DFT results

- decomposition of adsorbed Mo(CO)2 to adsorbed Mo(CO) and adsorbed CO on Mo(110) with 11.6 preadsorbed C atoms per nm², slab area 1.12 × 10⁻¹⁴ cm² per cell: harmonic transition-state theory on optB88-vdW//rev-vdW-DF2 (remark: the same calculation in rev-vdW-DF2 missed its lab check on clean surfaces' barriers; the surface itself rearranges; the layer rearranges into a lower form than its reference; the layer has a lower arrangement that the search missed; counts from the reactant's rearranged layer; the search may have missed a lower arrangement of the layer; may include a further rebuilding of the surface) log10 of the forward rate constant in s⁻¹ at 200 °C -0.3, log10 of the forward rate constant in s⁻¹ at 300 °C 2.0, log10 of the forward rate constant in s⁻¹ at 400 °C 3.6, lg(k_rev/s⁻¹) at 300 °C, site-normalised, unit coverages 5.3
- the reaction Rh(acac)(cod)* → Rh(CH3C(O)CHC(CH2)O)(cod)* + H* on Rh(111) precovered with 5.1 O per nm², 1.57 nm² cell, acac: acetylacetonate, cod: 1,5-cyclooctadiene: harmonic transition-state theory on optB88-vdW//rev-vdW-DF2 (remark: the same calculation in rev-vdW-DF2 missed its lab check on clean surfaces' barriers; may be too fast, as any rise to the separated fragments isn't counted) log10 of the forward rate constant in s⁻¹ at 200 °C 7.1, log10 of the forward rate constant in s⁻¹ at 300 °C 8.1, log10 of the forward rate constant in s⁻¹ at 400 °C 8.8
- reaction Ru(PhEt)(chd)* → Ru(chd)* + PhEt* on Ru(10-15) precovered with 5.9 O per nm², 1.69 nm² cell, PhEt: ethylbenzene, chd: 1,3-cyclohexadiene: harmonic transition-state theory on RPBE//rev-vdW-DF2 (remark: a bond is so stretched that an adsorbate may be little more than its pieces; the layer rearranges into a higher form than its reference, and a lower one may exist; the search may have missed a lower arrangement of the layer; may be too fast, as any rise to the separated fragments isn't counted; the reactant is unbound in this method, so this means little) log10 of the forward rate constant in s⁻¹ at 200 °C 13.0, log10 of the forward rate constant in s⁻¹ at 300 °C 13.1, log10 of the forward rate constant in s⁻¹ at 400 °C 13.1
- reaction Co(tmeda)Cl2* → Co(CH3N(CH3)CH2CHN(CH3)CH3)Cl2* + H* on Si-terminated CoSi2(111) precovered with 5.4 CH3 per nm², 1.49 nm² cell, tmeda: tetramethylethylenediamine: harmonic transition-state theory on rev-vdW-DF2 (remark: this method missed its lab check on clean surfaces' barriers; the surface itself rearranges; only an estimate, as no saddle converged; may be too fast, as any rise to the separated fragments isn't counted) log10 of the forward rate constant in s⁻¹ at 200 °C 2.4, log10 of the forward rate constant in s⁻¹ at 300 °C 4.1, log10 of the forward rate constant in s⁻¹ at 400 °C 5.3
- cleavage of hydrogen from surface-bound CHNH, with CNH and H both staying adsorbed, on NiAl(100) terminated by aluminum: harmonic transition-state theory on RPBE//rev-vdW-DF2 log10 of the forward rate constant in s⁻¹ at 200 °C -5.5, log10 of the forward rate constant in s⁻¹ at 300 °C -2.2, log10 of the forward rate constant in s⁻¹ at 400 °C 0.1, lg(k_rev/s⁻¹) at 300 °C, site-normalised, unit coverages 2.3
- the reaction Cu(Me-amd)* → Cu(CH3NC(CH3)NCH2)* + H* on Al-terminated θ-CuAl2(001) precovered with 6.8 CH3 per nm², 1.46 nm² cell, Me-amd: N,N'-dimethylacetamidinate: harmonic transition-state theory on rev-vdW-DF2 (remark: this method missed its lab check on clean surfaces' barriers; the surface itself rearranges; the layer rearranges into a higher form than its reference, and a lower one may exist; may be too fast, as any rise to the separated fragments isn't counted) log10 of the forward rate constant in s⁻¹ at 200 °C -1.9, log10 of the forward rate constant in s⁻¹ at 300 °C 0.7, log10 of the forward rate constant in s⁻¹ at 400 °C 2.6, log10 of the reactive uptake coefficient at 300 °C, excluding site blocking by the layer 0.0
- Zr(CH3)I3* + H* → ZrI3* + CH4* on Al-terminated D0₂₃-ZrAl3(110): harmonic transition-state theory on rev-vdW-DF2 (remark: this method missed its lab check on barriers) log10 of the forward rate constant in site⁻¹ s⁻¹ at 200 °C and unit coverages 3.6, log10 of the forward rate constant in site⁻¹ s⁻¹ at 300 °C and unit coverages 5.3, log10 of the forward rate constant in site⁻¹ s⁻¹ at 400 °C and unit coverages 6.5, lg(k_rev/s⁻¹) at 300 °C, site-normalised, unit coverages 4.2
- CpIr(COD)* -> CpIr(cyclo[CCH2CH2CHCHCH2CH2CH])* + H* on iridium(100), cod: 1,5-cyclooctadiene: harmonic transition-state theory on RPBE//rev-vdW-DF2 log10 of the forward rate constant in s⁻¹ at 200 °C 3.1, log10 of the forward rate constant in s⁻¹ at 300 °C 4.9, log10 of the forward rate constant in s⁻¹ at 400 °C 6.1, log10 of the reaction probability per gas-surface collision at 300 °C -12.3
- reaction Ni(iPr-dad)2* → Ni(CH3CH(CH3)NCHCHNC(CH3)CH3)(iPr-dad)* + H* on Al-terminated Ni2Al3(10-11), iPr-dad: 1,4-diisopropyl-1,4-diazabutadiene: harmonic transition-state theory on r2SCAN+rVV10//rev-vdW-DF2 (remark: the same calculation in rev-vdW-DF2 missed its lab check on barriers; a reactant or product has no intact minimum) log10 of the forward rate constant in s⁻¹ at 200 °C 0.4, log10 of the forward rate constant in s⁻¹ at 300 °C 2.4, log10 of the forward rate constant in s⁻¹ at 400 °C 3.8, log10 of the reaction probability per gas-surface collision at 300 °C 0.0
- the reaction SiHCl3* → SiCl3* + H* on Si-terminated C54-TiSi2(111) precovered with 13.2 F per nm², 1.36 nm² cell: harmonic transition-state theory on r2SCAN+rVV10//rev-vdW-DF2 (remark: the same calculation in rev-vdW-DF2 missed its lab check on clean surfaces' barriers; the surface itself rearranges; the layer rearranges into a lower form than its reference; the barrier may be too high, as the path starts above the reactants' lowest state; counts from the reactant's rearranged layer; the top may be too high, as its layer is in a higher form than the reactant's; the search may have missed a lower arrangement of the layer; may include a further rebuilding of the surface; the layer is metastable; may be too fast, as any rise to the separated fragments isn't counted) log10 of the forward rate constant in s⁻¹ at 200 °C -12.0, log10 of the forward rate constant in s⁻¹ at 300 °C -7.7, log10 of the forward rate constant in s⁻¹ at 400 °C -4.7
- reaction Si(CH3)2(N(C(CH3)(NCH(CH3)2))(CH(CH3)2))* → Si(CH3)(N(C(CH3)(NCH(CH3)2))(CH(CH3)2))* + CH3* on Co(0001): harmonic transition-state theory on r2SCAN+rVV10//rev-vdW-DF2 (remark: the same calculation in rev-vdW-DF2 missed its lab check on barriers; its magnetic state may differ from rev-vdW-DF2's) log10 of the forward rate constant in s⁻¹ at 200 °C 2.5, log10 of the forward rate constant in s⁻¹ at 300 °C 4.2, log10 of the forward rate constant in s⁻¹ at 400 °C 5.3, lg(k_rev/s⁻¹) at 300 °C, site-normalised, unit coverages 1.9
- decomposition of Si3H8* to SiH3SiH2SiH2* + H* over silicon-terminated Mo3Si(110) with preadsorbed chlorine (8.9 atoms/nm²), slab area 1.35 × 10⁻¹⁴ cm² per cell: harmonic transition-state theory on rev-vdW-DF2 (remark: this method missed its lab check on clean surfaces' barriers; the barrier may be too high, as the path starts above the reactants' lowest state; the saddle has no imaginary mode on a rigid slab; the layer rearranges into a higher form than its reference, and a lower one may exist; the barrier may be too low, as DFT didn't follow the whole path) log10 of the forward rate constant in s⁻¹ at 200 °C -5.4, log10 of the forward rate constant in s⁻¹ at 300 °C -2.6, log10 of the forward rate constant in s⁻¹ at 400 °C -0.6, log10 of the reactive uptake coefficient at 300 °C, excluding site blocking by the layer -16.0
- the reaction SiH3CH3* → CH3* + SiH3* on Si-terminated tetragonal MoSi2(112) precovered with 6.5 CH3 per nm², 1.24 nm² cell: harmonic transition-state theory on rev-vdW-DF2 (remark: this method missed its lab check on clean surfaces' barriers; the surface itself rearranges; the layer rearranges into a lower form than its reference; the layer has a lower arrangement that the search missed; the barrier may be far too high, as the path may not begin at the reactant's lowest pose; counts from the reactant's rearranged layer; the top may be too high, as its layer is in a higher form than the reactant's; may include a further rebuilding of the surface) log10 of the forward rate constant in s⁻¹ at 200 °C -20.0, log10 of the forward rate constant in s⁻¹ at 300 °C -14.7, log10 of the forward rate constant in s⁻¹ at 400 °C -10.9
- Hf(NH)F4* → Hf(NH)F3* + F* on Hf/N-terminated HfN(100): harmonic transition-state theory on RPBE//rev-vdW-DF2 log10 of the forward rate constant in s⁻¹ at 200 °C -0.4, log10 of the forward rate constant in s⁻¹ at 300 °C 1.9, log10 of the forward rate constant in s⁻¹ at 400 °C 3.6, lg(k_rev/s⁻¹) at 300 °C, site-normalised, unit coverages 6.5
- cleavage of SiH2I2* into SiH2I* and I* on CsCl-structured RuSi(110) with Ru/Si termination and 7.2 preadsorbed Cl per nm², slab area 0.97 × 10⁻¹⁴ cm² per cell: harmonic transition-state theory on RPBE//rev-vdW-DF2 (remark: the layer rearranges into a higher form than its reference, and a lower one may exist; an adsorbed state may be short-lived; the surface itself rearranges; only an estimate, as no saddle converged; the reactant is unbound in this method, so this means little) log10 of the forward rate constant in s⁻¹ at 200 °C 3.0, log10 of the forward rate constant in s⁻¹ at 300 °C 4.6, log10 of the forward rate constant in s⁻¹ at 400 °C 5.7
- the reaction CHCCHCHC* → CCHCHCC* + H* on Al/Cu-terminated η2-CuAl(001) (axes b < c < a): harmonic transition-state theory on rev-vdW-DF2 (remark: this method missed its lab check on barriers) log10 of the forward rate constant in s⁻¹ at 200 °C 2.2, log10 of the forward rate constant in s⁻¹ at 300 °C 4.2, log10 of the forward rate constant in s⁻¹ at 400 °C 5.6, lg(k_rev/s⁻¹) at 300 °C, site-normalised, unit coverages 6.0